First-principles data

| Crystal | System | Theory | Remark | Result |
|---|---|---|---|---|
| hydroxylated monoclinic ZrO2(-111), with 4.5 bridging OH per nm² | reaction O-H* + Mo(C6H6)2 → O-Mo(C6H6)(C6H6·H)*, 1.33 nm² cell | r²SCAN+rVV10 | this method missed its lab check on barriers; a lower path may exist; a structure isn't fully relaxed; from a constrained structure, not a true saddle | transition-state energy (relative to the separated reactants) 1.96 eV |
| Fe–Ge pair (neutral atoms, isolated) | pair potential normalized to the Coulomb repulsion of the bare nuclei, lowest electronic state obtained | scalar-relativistic r²SCAN | not checked against measurements | screening function (1.2 Å apart) 0.00365; screening function (1.3 Å apart) 0.00238; screening function (1.4 Å apart) 0.00150; screening function (1.5 Å apart) 0.000886; screening function (1.6 Å apart) 0.000453; screening function (1.8 Å apart) -8.94e-05 |